{"formula": "Zn6SSe5", "sg": "Pmm2", "xc": "hybrid DFT (HSE06)", "calculated widest gap near the Fermi level [eV]": 2.401, "calculated gap between filled and empty levels [eV]": 2.401}
{"formula": "Hf3Se4", "sg": "C2/m", "case": "(110) surface plane, 13.7 Å thick", "xc": "SCAN+rVV10", "density of states within about 0.2 eV of the Fermi level [states/eV per atom]": 0.465}
{"formula": "Mg3AuZn8", "sg": "Cm", "case": "neutral Mg vacancy defect (next to 3 Au, 1 Mg and 12 Zn), supercell size: 36 atoms, reference: pure elements", "xc": "DFT (r2SCAN)", "formation energy [eV]": 1.15}
{"formula": "Y8FeGa2", "sg": "C2/m", "xc": "MACE-MPA-0 (machine-learned potential)", "remark": "without LO-TO splitting", "highest zone-center phonon [cm⁻¹]": 158}
{"formula": "Zr2PdAl", "sg": "P4/mmm", "case": "(110) surface plane, 4.2 Å thick", "xc": "DFT (LDA)", "remark": "doubtful: it includes the strain energy of another functional's geometry", "surface energy [J/m²]": 1.96}
{"formula": "PdAu2Al6", "sg": "Immm", "case": "(100) surface, 6.3 Å film", "xc": "DFT (LDA)", "remark": "doubtful: it includes the strain energy of another functional's geometry", "surface energy [J/m²]": 1.43}
{"formula": "NbVC", "sg": "Pnma", "case": "(010) surface plane, 8.9 Å thick", "xc": "SevenNet-l3i5 (machine-learned potential)", "surface energy [J/m²]": 3.05}
{"formula": "V2Se", "sg": "P4/nmm", "case": "2D sheet, layer count 3", "xc": "HSE06+D3(BJ)", "calculated band gap [eV]": 0.00}
{"formula": "AuAgSb", "sg": "F-43m", "case": "(110) surface plane, 4.5 Å thick", "xc": "DFT-PBEsol", "remark": "doubtful", "work function [eV]": 4.82}
{"formula": "La4ZrSc3Bi2Sb2", "sg": "C2", "xc": "DFT (r2SCAN)", "remark": "doubtful: the cell and its end members may not have kept one structure", "energy of mixing from La2Sc2BiSb and La2Zr2BiSb in the I4mm structure [meV/atom]": 10.11}
{"formula": "Cs3Ag3P2", "sg": "R-3m", "xc": "hybrid DFT (HSE06)", "calculated widest gap near the Fermi level [eV]": 2.137, "calculated gap between filled and empty levels [eV]": 2.137}
{"formula": "Sb2Se2Te", "sg": "R-3m", "case": "substitutional Al impurity at the Sb site, site fraction 1/26", "xc": "HSE06+D3(BJ)", "calculated widest gap near the Fermi level [eV]": 0.706, "calculated gap between filled and empty levels [eV]": 0.706}